Computed values

At the LDA level, CsKS [P42/mmc] shows an E_form of -1.14 eV per atom.

At the HSE06 level, MgGeBi2 [I-42d] shows an E_form of 0.04 eV per atom.